1. LiTlNiF6 (space group P42nm): r²SCAN+U Tl 6s PDOS per atom integrated over occupied states 0.6, occupied Tl 6s band center relative to the valence band maximum -5.56 eV, Tl 6p PDOS per atom integrated over occupied states 0.5, occupied Tl 6p band center relative to the valence band maximum -3.49 eV, Ni 3d PDOS per atom integrated over occupied states 8.1, occupied Ni 3d band center relative to the valence band maximum -1.35 eV
2. MnAuAsO (space group P4/nmm, tetragonal): DFT-r2SCAN Mn 3d PDOS per atom integrated over occupied states 5.2, centre of gravity of the occupied Mn 3d states with respect to the Fermi energy -3.50 eV, Au 5d PDOS per atom integrated over occupied states 9.5, centre of gravity of the occupied Au 5d states with respect to the Fermi energy -5.00 eV, As 4s PDOS per atom integrated over occupied states 1.8, centre of gravity of the occupied As 4s states with respect to the Fermi energy -11.22 eV